Computed values

zirconium titanium tantalum nitride ZrTi2Ta2N5 in R3m, #160 by PET-MAD-S 1.6 (machine-learned potential) → bulk elastic modulus 239 GPa